First-principles data

Task: estimate the r²SCAN result for Cs2LiInF6 in #164 (applied [11-20]–[0001] shear of +2.25%).
Answer: E_strain 0.172 meV atom⁻¹ and shear stress τ 0.133 GPa

Q: What does r²SCAN give for pyrochlore Lu2Ti2O7 in Fd-3m (at 4.5 GPa)?
A: The static εr is 150.0.